Calculated properties

Calculations on a Zr dopant on a Cd site (Zr$_{Cd}$) in cadmium telluride with DFT-HSE06 yield a d$_{NN}$(Zr–Te) at q = +2 of 2.75 Å, a magnitude of the Zr displacement from its lattice site for defect charge +2 of 0.08 Å, a d$_{NN}$(Zr–Te) at q = +1 of 2.82 Å, a magnitude of the Zr displacement from its lattice site for defect charge +1 of 0.09 Å, a d$_{NN}$(Zr–Te) at q = 0 of 2.84 Å and a magnitude of the Zr displacement from its lattice site for defect charge 0 of 0.05 Å.